Calculated properties

| Compound | Symmetry | Case | Method | Remark | Result |
|---|---|---|---|---|---|
| α-quartz SiO2 | P3221 | interstitial Au, charge +1, atom: Au with 2 O at 2.07 Å, part of the defect | PBEsol ΔSCF on r²SCAN geometries | such values missed their lab check, which had only other elements; the frozen core may make Au's shifts too large | Au 4f core-level shift with respect to Au_Si in the -3 charge state 5.24 eV |
| monoclinic HfO2 | - | gold atom occupying a hafnium lattice site, charge -1, atom: Au with 4 O at 1.96 to 2.03 Å, part of the defect | PBEsol ΔSCF on r²SCAN geometries | such values missed their lab check, which had only other elements; the frozen core may make Au's shifts too large; less sure, as charge may have moved towards the hole | Au 4f core-level shift with respect to Au_Hf in the -3 charge state 2.52 eV |
| diamond cubic Si | - | pair made of a sulfur substitutional and a gold substitutional, charge -1, atom: Au with 3 Si at 2.34 Å and 1 S at 2.73 Å, part of the defect | PBEsol ΔSCF on r²SCAN geometries | such values missed their lab check, which had only other elements; the reference defect: the ground state's spin is unsure; one k-point can split like atoms by about 0.3 eV; the frozen core may make Au's shifts too large; less sure, as charge may have moved towards the hole | Au 4f core-level shift with respect to Au_Si in the -1 charge state -0.78 eV |
| ordered Hf0.5Zr0.5O2 | Pc, monoclinic | gold atom occupying a hafnium lattice site, polar orthorhombic phase, Hf and Zr in alternate (001) planes, charge +1, atom: Au with 6 O at 2.00 to 2.09 Å, part of the defect | HSE06 ΔSCF on r²SCAN geometries | such values missed their lab check, which had only other elements; the frozen core may make Au's shifts too large | Au 4f core-level shift with respect to Au_Hf in the -3 charge state 5.26 eV |
| alpha-Al2O3 | R-3c, rhombohedral | gold interstitial, charge +1, atom: Au with 4 O at 2.03 to 2.61 Å, part of the defect | PBEsol ΔSCF on r²SCAN geometries | such values missed their lab check, which had only other elements; the frozen core may make Au's shifts too large | Au 4f core-level shift with respect to Au_Al in the -2 charge state 1.29 eV |
| beta-Si3N4 | - | gold interstitial, charge -1, atom: Au with 5 Si at 2.61 to 3.09 Å and 9 N at 2.65 to 2.92 Å, part of the defect | PBEsol ΔSCF on r²SCAN geometries | such values missed their lab check, which had only other elements; the frozen core may make Au's shifts too large | Au 4f core-level shift with respect to Au_Si in the -3 charge state 0.69 eV |